Computed values

| Formula | Case | Theory | O-Ga distance at the transition state (a bond that the reaction forms) [Å] | H-Sb distance at the transition state (a bond that the reaction forms) [Å] | O-H distance at the transition state (a bond that the reaction breaks) [Å] | Lower bound on the transition state's imaginary frequency [cm-1] |
|---|---|---|---|---|---|---|
| adsorbate-free GaSb(110) | reaction H2O(g) → OH* + H* (dissociative adsorption; OH goes to the Ga atom and H to the Sb atom) at two bonded surface atoms (bare Ga and bare Sb), cell cross-section 1.58 nm² parallel to the surface | r2SCAN+rVV10 | 1.90 | 1.90 | 1.48 | 877 |